1. amorphous SiO2 with 4.1 OH per nm², band of the antisymmetric C-H stretch of CH2 bonded to two C (2 modes per cell) at the reacting site after the step O-H* + SiMe3(NC4H8) → O-SiMe2(NC4H8)* + CH4, 1.5 nm² cell: rev-vdW-DF2 (remark: such values missed their lab check in r2SCAN+rVV10; one small patch, and a learned potential made the glass; the product may have lower forms) harmonic freq. (intensity-weighted avg.) 3019 1/cm